Formula	Space group	Method	Remark	ΔHf [eV/atom]
Sc3CP	Cmcm	HSE	-	-1.1
Nb2ZrSi3Ge3	C2	AM05	doubtful: it includes the strain energy of another functional's geometry	-0.6
GaFeCr2N	P4/mmm	r²SCAN	doubtful	-0.2
C10H12P2	P-1	r²SCAN+D3(BJ)	-	0.0
Al4PtGe	P4/mmm	HSE	-	-0.5
Ru2NbTi3	P4/mmm	r²SCAN-L	-	-0.5
Fe2Se3	R-3	PET-OMat-S (machine-learned potential)	-	-0.2
InBPAs	Pmn21	SCAN	-	-0.1
ScCuTe2	I-42d	DFT-LDA	-	-0.5
ordered Cd0.125Mg0.875S0.625Se0.375	P3m1	r²SCAN	-	-1.5
Mo5TaTi	Fmm2	HSE	-	0.0
MgPbSn2Se4	P2/m	MS2	doubtful: it includes the strain energy of another functional's geometry	-0.6